Simulation summary

HSE06@PBE run on Cs2RbTaO8 (I-42m) finished: theoretical minimum direct band gap = 6.052 eV
PET-OMat-S (machine-learned potential) run on PtNi3Ge2Si2 (Pm) finished: formation energy from the elements = -0.4 eV atom⁻¹